Task: estimate the PBEsol result for ZrFeNi2Pd2 [Imm2] (remark: doubtful: the cell and its end members may not have kept one structure).
Answer: enthalpy of mixing ΔH_mix from the F-43m end members ZrFeNi4 and ZrFePd4 0.805 meV/atom

Q: What does PET-OMat-S (machine-learned potential) give for ZrFeNiPd3 [R3m] (remark: doubtful: the cell and its end members may not have kept one structure)?
A: The enthalpy of mixing ΔH_mix from the F-43m end members ZrFeNi4 and ZrFePd4 is -2.975 meV/atom.